DFT results

Task: estimate the r2SCAN+rVV10 result for VTaSe4 [C2/m, no. 12].
Answer: electronic density of states at the Fermi level N(E_F) 0.19 per eV per atom

Q: What does DFT-r2SCAN give for Ca8Pd3Ag2 [Cmmm]?
A: The electronic density of states at the Fermi level N(E_F) is 0.43 per eV per atom.

Task: estimate the DFT-r2SCAN result for NiV2 [P42/mnm, no. 136].
Answer: electronic density of states at the Fermi level N(E_F) 1.03 per eV per atom

Q: What does DFT-r2SCAN give for GaV5Si2 [I4/mcm, no. 140]?
A: The electronic density of states at the Fermi level N(E_F) is 0.40 per eV per atom.

Q: What does DFT-r2SCAN give for Sn2NiTi6 [P-62m, no. 189]?
A: The electronic density of states at the Fermi level N(E_F) is 0.57 per eV per atom.

Q: What does DFT-r2SCAN give for Zn3PtRh2 [P-3m1, no. 164]?
A: The electronic density of states at the Fermi level N(E_F) is 0.34 per eV per atom.

Task: estimate the r2SCAN+rVV10 result for Bi6PtRh [C2/m, no. 12].
Answer: electronic density of states at the Fermi level N(E_F) 0.55 per eV per atom

Task: estimate the r2SCAN+rVV10 result for AuPt5Ba12 [C2/m, no. 12].
Answer: electronic density of states at the Fermi level N(E_F) 0.54 per eV per atom

Task: estimate the DFT-r2SCAN result for In2RhS4 [Imma].
Answer: electronic density of states at the Fermi level N(E_F) 0.29 per eV per atom

Q: What does DFT-r2SCAN give for Hf3Zr6O [Cmc21]?
A: The electronic density of states at the Fermi level N(E_F) is 0.54 per eV per atom.

Task: estimate the DFT-r2SCAN result for Rh4Sr3Ge4 [I-43m, no. 217].
Answer: electronic density of states at the Fermi level N(E_F) 0.42 per eV per atom

Task: estimate the DFT-r2SCAN result for Pb3InY2 [Cmmm, no. 65].
Answer: electronic density of states at the Fermi level N(E_F) 0.45 per eV per atom

Task: estimate the DFT-r2SCAN result for Au2PdCa [R-3m, no. 166].
Answer: electronic density of states at the Fermi level N(E_F) 0.29 per eV per atom

Q: What does DFT-r2SCAN give for Co7Ni2 [P-31m]?
A: The electronic density of states at the Fermi level N(E_F) is 0.89 per eV per atom.

Q: What does DFT-r2SCAN give for Mn2Cr6Ti [C2/m, no. 12]?
A: The electronic density of states at the Fermi level N(E_F) is 0.42 per eV per atom.

Task: estimate the DFT-r2SCAN result for CuNi [C2/m, no. 12].
Answer: electronic density of states at the Fermi level N(E_F) 0.60 per eV per atom

Q: What does DFT-r2SCAN give for Au6Ca2Ge [Fm-3m, no. 225]?
A: The electronic density of states at the Fermi level N(E_F) is 0.36 per eV per atom.

Q: What does DFT-r2SCAN give for Li2UZr2S6 [C2/m]?
A: The electronic density of states at the Fermi level N(E_F) is 0.35 per eV per atom.

Q: What does DFT-r2SCAN give for Mo8W [I4/mmm, no. 139]?
A: The electronic density of states at the Fermi level N(E_F) is 0.56 per eV per atom.

Q: What does DFT-r2SCAN give for Nb4Hf2C3S3 [C2/c, no. 15]?
A: The electronic density of states at the Fermi level N(E_F) is 0.29 per eV per atom.

Task: estimate the DFT-r2SCAN result for AuRu2Ti3 [P4/mmm, no. 123].
Answer: electronic density of states at the Fermi level N(E_F) 0.71 per eV per atom

Task: estimate the DFT-r2SCAN result for Ga3Ag2Mg3 [Cmcm, no. 63].
Answer: electronic density of states at the Fermi level N(E_F) 0.33 per eV per atom

Q: What does DFT-r2SCAN give for Ru5Ta3 [Pbam, no. 55]?
A: The electronic density of states at the Fermi level N(E_F) is 0.34 per eV per atom.

Task: estimate the DFT-r2SCAN result for GdNi2Ga3 [P6/mmm].
Answer: electronic density of states at the Fermi level N(E_F) 0.48 per eV per atom